Simulation summary

When an In atom (bonded to 6 O at 2.08 to 2.40 Å) in InGaZnO4 (amorphous) (sample 6, generated by quenching, no defect introduced) is calculated with r²SCAN with semicore states (remark: such values missed their lab check, which had only other elements; a learned potential made the glass; the sign means little, as η is near 1), the ¹¹⁵In NQCC (C_Q) is 168 MHz.